First-principles data

TASK run on interstitial H near the interface of amorphous HfO2 on amorphous Al2O3, 1.0 Å into the amorphous Al2O3 from interface 1, bonded to 1 O at charge +1, bonded to 1 Al + 1 Hf at charge -1 (remark: one site in one model; a metastable level in HSE06; the H stays a proton, with its electrons on the stack's own atoms; the same calculation in HSE06 missed its lab check) finished: transition level above valence band of amorphous HfO2 (+1/0) = 4.85 eV, transition level above valence band of amorphous HfO2 (0/-1) = 1.32 eV
r2SCAN molecular dynamics run on a-SiO2 bearing 4.1 Si–CH3 groups per nm², one impact of a neutral 25 eV H atom, incident along the normal, on a line that passes 0.98 Å from H 1.2 Å above the top and 1.54 Å from H 1.4 Å above the top, slab at 0 K, depths below the host's highest atom, negative above it (remark: one trajectory, not a mean; a learned potential made the glass) finished: distance from the projectile to its nearest atom (at 0.1 fs) = 2.85 Å, distance from the projectile to its nearest atom (at 1 fs) = 2.27 Å, distance from the projectile to its nearest atom (at 2 fs) = 1.72 Å, distance from the projectile to its nearest atom (at 2.9 fs) = 1.26 Å, distance from the projectile to its nearest atom (at 3.8 fs) = 1.00 Å, distance from the projectile to its nearest atom (at 4.7 fs) = 1.10 Å
r2SCAN+rVV10 run on rock salt AlN with In on 8.33% of the cation sites and La on 8.33% of the cation sites, stress-free, one quasi-random Al40In4La4N48 cell finished: mean Bader charge of Al = 2.51 e, mean Bader charge of La = 1.80 e, mean Bader charge of In = 1.66 e, mean Bader charge of N = -2.38 e
r2SCAN on r2SCAN+rVV10 geometries run on non-crystalline Y2O3, reaction Y-O + H2 → Y-H + H-O of one molecule with one Y-O bond, at one 2.29 Å bond picked as typical, with the attacked Y bonded to 6 O, and the leaving O to 4 Y at angles of 99°, 114° and 120° to the bond (remark: the same calculation in r2SCAN+rVV10 missed its lab check on reaction energies; a learned potential made the glass; other bonds change too; the search is unsure in glasses with a metal; the molecule splits at another bond first; the attacked bond doesn't fully break) finished: reaction energy (from the free gas and the empty glass, negative if favourable) = 1.16 eV
DD-PBE0 on r2SCAN geometries run on Ni interstitial in a-Y2O3, charge -1, Fermi level at mid-gap, mean over cells' lowest sites (remark: not checked against measurements; a learned potential made the glass; charge or spin leaves the guest in some cells; the glass settled further in some cells) finished: solution energy (against a free Ni atom) = -0.33 eV
r2SCAN meta-GGA run on amorphous In-Ga-O with In:Ga = 2:1, Ga atom (bonded to 5 O; 3.73 Å from the defect) at interstitial H (charge -1; as a hydroxyl; nearest metals Ga at 2.5 Å, In at 2.6 Å, In at 2.7 Å, Ga at 2.8 Å and In at 3.5 Å) (remark: such values missed their lab check; a learned potential made the glass; it may ionize in a larger cell; metals trap two of the electrons, and in HSE06 such forms are almost never as stable as charge +1; the sign means little, as η is near 1) finished: quadrupole coupling C_Q of ⁷¹Ga = -10.1 MHz, field-gradient asymmetry η = 0.99
r2SCAN on HSE06 geometries run on corundum (alumina), Pt(i) defect, charge +1, spin 1/2, about C1 symmetry finished: net spin on all the Al atoms = -0.02 electrons, net spin on all the O atoms = 0.37 electrons, net spin on all the Pt atoms = 0.65 electrons
optB88-vdW//rev-vdW-DF2 run on SiHCl2 on Ni-terminated δ-Ni2Si(100) (b < a < c setting) with 2.9 CH2CHCH2 nm⁻² preadsorbed, 1.05 nm² cell (remark: the same calculation in rev-vdW-DF2 missed its lab check on clean surfaces) finished: formation energy (against HCl(g), SiH4(g) and H2(g)) = -2.76 eV, change in adsorption energy from the clean surface (positive if weaker) = 0.48 eV